SiO2 on Si0.75Ge0.25(001) pseudomorphic to Si, Si dangling bond (backed by two Si and one Ge, a model of the Pb1 centre) with added SH near the interface, 1.0 angstroms inside the Si0.75Ge0.25 from interface 1
functional: HISS
remark: one site in one model; the site was built around H, so may be tight; a lower structure may be missing; the passivant also bonds to other atoms; its depth differs with its charge; not checked against measurements
passivation reaction energy (negative if exothermic) exchanging atoms with orthorhombic S8 and H2 molecules (Fermi level at mid-gap of Si0.75Ge0.25): -1.03 eV
passivation reaction energy (negative if exothermic) from H2S, releasing 1/2 H2 (Fermi level at mid-gap of Si0.75Ge0.25): -0.53 eV